Simulation summary

Within GGA-PBEsol, diffusion of the O interstitial or interstitialcy along the Σ5 (310)[001] symmetric tilt grain boundary in rock-salt TiN (remark: not checked against measurements) is found to have a migration energy barrier in the [001] direction of 2.61 eV, a migration energy barrier in the [1-30] direction of 2.78 eV, a lowest activation energy for migration along the boundary minus that in the bulk of 1.77 eV and a migration barrier in the easiest direction minus the bulk's, plus the segregation energy of -2.84 eV.
Na diffusion via vacancies in gold (No. 225) (on Au's site, paired with a vacancy of Au) was studied in r²SCAN (remark: not checked against measurements), where its migration energy for three-dimensional diffusion equals 0.45 eV, its highest saddle-point energy for solute jumps, relative to the most stable solute–vacancy pair equals 0.28 eV and its vacancy–solute binding energy, positive for attraction equals 0.00 eV.
Within optB86b-vdW on r2SCAN geometries, Ir diffusion via vacancies in rhodium aluminide (No. 221) (starting from Ir on Al's site and a vacancy of Al, whose lowest pair has Ir moved to Rh's site) (remark: not checked against measurements; an upper bound; activation energies built on it missed their lab check) is found to have a migration energy for three-dimensional diffusion of 2.15 eV and a highest saddle-point energy for solute jumps, relative to the most stable solute–vacancy pair of 1.78 eV.
Within PBEsol on r2SCAN geometries, interstitial Cr diffusion in titanium diboride (No. 191) (remark: not checked against measurements) is found to have a migration barrier within the (001) plane of 0.65 eV and a migration energy for three-dimensional diffusion of 2.33 eV.
Cd diffusion via vacancies in aluminum (No. 225) (on Al's site, paired with a vacancy of Al) was studied in r²SCAN (remark: not checked against measurements), where its migration energy for three-dimensional diffusion equals 0.78 eV, its highest saddle-point energy for solute jumps, relative to the most stable solute–vacancy pair equals 0.40 eV and its vacancy–solute binding energy, positive for attraction equals 0.18 eV.
Within r²SCAN, interstitial Sb diffusion in θ-alumina (No. 12) (path: the lowest for long-range travel along one line, charge -1) (remark: not checked against measurements) is found to have a diffusion barrier of 0.32 eV, an activation volume for migration (positive when the barrier increases with pressure) of 3.4 Å³, a rate of change of the diffusion barrier with equibiaxial tensile strain in the (001) plane of -7 meV/% and a strain coefficient of the migration energy under uniaxial tension along [100] of -3 meV/%.
Fe diffusion via vacancies in dititanium nitride (No. 136) (on Ti's site, paired with a vacancy of Ti) was studied in r²SCAN (remark: not checked against measurements; activation energies built on it missed their lab check), where its migration barrier within the (001) plane equals 2.38 eV, its upper bound on the migration barrier for three-dimensional diffusion equals 2.39 eV and its highest saddle-point energy for solute jumps, relative to the most stable solute–vacancy pair equals 1.64 eV.
diffusion of the pair of substitutional Cl and a vacancy on Si sites in bulk CoSi2 was studied in GGA-PBEsol (remark: the same calculation in r2SCAN missed its lab check), where its migration barrier E<sub>m</sub> equals 1.72 eV.
Fe diffusion via vacancies in tantalum hemicarbide (No. 164) (on Ta's site, paired with a vacancy of Ta) was studied in PBEsol on r2SCAN geometries (remark: not checked against measurements; activation energies built on it missed their lab check), where its migration barrier within the (001) plane equals 2.82 eV, its upper bound on the migration barrier for three-dimensional diffusion equals 4.35 eV and its highest saddle-point energy for solute jumps, relative to the most stable solute–vacancy pair equals 2.75 eV.
Mo diffusion via vacancies in Ta<sub>2</sub>AlC (No. 194) (on Al's site, paired with a vacancy of Al) was studied in PBEsol on r2SCAN geometries (remark: not checked against measurements; activation energies built on it missed their lab check), where its migration barrier within the (001) plane equals 1.29 eV and its highest saddle-point energy for solute jumps, relative to the most stable solute–vacancy pair equals 1.29 eV.
Ir vacancy (V<sub>Ir</sub>) diffusion in iridium monosilicide (No. 62) (self-diffusion, axes b < a < c) was studied in RPBE on r2SCAN geometries (remark: not checked against measurements; an upper bound; activation energies built on it missed their lab check), where its migration energy for three-dimensional diffusion equals 2.65 eV.
Mn migration by the interstitial mechanism in ZrC (Fm-3m) was studied in r²SCAN (remark: not checked against measurements), where its migration energy for three-dimensional diffusion equals 1.34 eV and its transition-state solution energy of Mn, highest saddle, vs. elemental bulk Mn equals 6.97 eV.
Within GGA-PBEsol, diffusion of the pair of substitutional P and a vacancy on Al sites along the coincidence interface of Al3Sc(111) with O-terminated α-quartz SiO2(0001) (matched at 3:4 surface cells, rotated by 30°, SiO2 strained by 1.7% and 1.7%) (remark: the same calculation in r2SCAN missed its lab check; an idealized interface; a lower structure may exist) is found to have a migration energy barrier in the [10-1] direction of 2.21 eV, a migration energy barrier in the [-12-1] direction of 2.21 eV, a lowest activation energy for migration along the boundary minus that in the bulk of 1.06 eV and a migration barrier in the easiest direction minus the bulk's, plus the segregation energy of -1.54 eV.
Within optB86b-vdW on r2SCAN geometries, Mn diffusion via vacancies in rhenium (No. 194) (on Re's site, paired with a vacancy of Re) (remark: not checked against measurements) is found to have a migration energy for three-dimensional diffusion of 1.56 eV, a highest saddle-point energy for solute jumps, relative to the most stable solute–vacancy pair of 1.35 eV and a vacancy–solute binding energy, positive for attraction of 0.06 eV.
Within GGA-PBEsol, V<sub>Ta</sub>-mediated Ag<sub>Ta</sub> diffusion in theta-tantalum nitride (path: the lowest for long-range travel within one plane) (remark: not checked against measurements) is found to have a diffusion barrier of 2.91 eV, an activation volume for migration (positive when the barrier increases with pressure) of 0.6 Å³, a rate of change of the diffusion barrier with equibiaxial tensile strain in the (001) plane of -66 meV/%, a smallest signed change in migration barrier per unit tensile strain over all orientations, uniaxial stress along [100] of -80 meV/% and a highest change in migration barrier per unit tensile strain over all orientations, uniaxial stress along [100] of 78 meV/%.
Sb migration by the vacancy mechanism in Ru2Al3 (I4/mmm) (starting from Sb on Ru's site and a vacancy of Ru, whose lowest pair has Sb moved to Al's site) was studied in optB86b-vdW on r2SCAN geometries (remark: not checked against measurements; an upper bound; activation energies built on it missed their lab check), where its migration barrier within the (001) plane equals 3.69 eV and its highest saddle-point energy for solute jumps, relative to the most stable solute–vacancy pair equals 2.58 eV.
diffusion of the pair of substitutional P and a vacancy on Ru sites along the Σ7 (321)[-111] symmetric tilt grain boundary in CsCl-type RuAl was studied in RPBE (remark: not checked against measurements; the defect's lowest form includes an antisite, and might come apart; a path might leave an antisite behind), where its migration energy barrier in the [-111] direction equals 2.67 eV, its migration energy barrier in the [1-45] direction equals 2.67 eV, its lowest activation energy for migration along the boundary minus that in the bulk equals 0.42 eV and its migration barrier in the easiest direction minus the bulk's, plus the segregation energy equals -2.10 eV.
Within RPBE, diffusion of the interstitial C along the coincidence interface of tetragonal MoSi2(110) with Ta-terminated WC-type TaN(0001) (matched at 4:9 surface cells, rotated by 0.1°, TaN strained by 2.8% and 2.5%) (remark: the same calculation in r2SCAN missed its lab check; an idealized interface) is found to have a migration energy barrier in the [-111] direction of 1.89 eV, a migration energy barrier for the in-plane direction perpendicular to [-111] of 2.03 eV, a lowest activation energy for migration along the boundary minus that in the bulk of 1.53 eV and a migration barrier in the easiest direction minus the bulk's, plus the segregation energy of -2.31 eV.
V migration by the interstitial mechanism in WSi2 (I4/mmm) was studied in optB86b-vdW on r2SCAN geometries (remark: not checked against measurements), where its migration barrier within the (001) plane equals 0.92 eV and its migration energy for three-dimensional diffusion equals 1.92 eV.
Within PBEsol on r2SCAN geometries, Y migration by the vacancy mechanism in NbAl3 (I4/mmm) (on Al's site, paired with a vacancy of Al) (remark: not checked against measurements; activation energies built on it missed their lab check) is found to have a migration barrier within the (001) plane of 1.69 eV, an upper bound on the migration barrier for three-dimensional diffusion of 2.34 eV and a highest saddle-point energy for solute jumps, relative to the most stable solute–vacancy pair of 1.69 eV.